LDA run on tetragonal Hg2ClI (No. 107), +3% [110] uniaxial strain, lateral dimensions fixed (remark: without LO-TO splitting) finished: highest Γ-point phonon frequency = 244 cm-1